| Compound | Symmetry | Functional | Hyperbolic bandwidth [eV] | Mean interband ε″ (800–2500 nm) |
|---|---|---|---|---|
| SrTiPd<sub>2</sub> | P4/mmm, #123 | r2SCAN meta-GGA | 0.00 | 34 |
| Pd<sub>4</sub>BiSe | Imma, #74 | r2SCAN meta-GGA | 0.00 | 40 |
| Ca<sub>4</sub>Au<sub>3</sub>Ge | Pmm2, #25 | r2SCAN meta-GGA | 0.00 | 28 |
| CaCdPb | P-62m, #189 | r2SCAN meta-GGA | 0.00 | 22 |
| V2Ni3Pt4 | C2/m | r2SCAN meta-GGA | 0.00 | 58 |
| Ta<sub>6</sub>MoIr | I4/mmm, #139 | r2SCAN meta-GGA | 0.00 | 35 |
| Mg<sub>2</sub>Rh<sub>3</sub>Zn | Cmmm, #65 | r2SCAN meta-GGA | 0.00 | 19 |
| InGa<sub>2</sub> | P6<sub>3</sub>/mmc, #194 | r2SCAN meta-GGA | 0.00 | 99 |